Simulation summary

Calculations on nickel replacing aluminum in Al7BN8 in Cm, monoclinic (chemically ordered alloy, 4b site, 4 N neighbors, mean bond length 1.90 Å) with DFT (r2SCAN) yield a m_loc(Ni), q = 0, PAW-sphere projection of 1.75 μB, a m_loc(Ni), q = -1, PAW-sphere projection of 1.50 μB and a m_loc(Ni), q = -2, PAW-sphere projection of 0.96 μB.